{"formula": "α-cristobalite SiO2(101) with 4.9 single silanols per nm²", "case": "etch step (*O)2(*S)SiF + HF(g) + H2O(g) → (*O)2SiF2 + *SH + H2O(g) (HF breaking the Si-S back bond, with H2O as the proton's relay; S in place of one of the site's O neighbours), 1.63 nm² cell", "xc": "r2SCAN+rVV10", "remark": "this method missed its lab check on barriers", "activation barrier (from the adsorbed state) [eV]": 0.90, "transition-state energy (relative to the separated reactants) [eV]": -0.46, "reverse barrier (from the adsorbed products) [eV]": 0.17, "overall barrier (largest rise from any state to a later one, desorption included) [eV]": 1.23}